First-principles data

When LaYO₂(O₂) (Cm) (element: O) is calculated with r²SCAN-L, the change of ¹⁷O's mean shielding with volume is -1.07 ppm per % and the largest span of ¹⁷O's shielding is 266 ppm.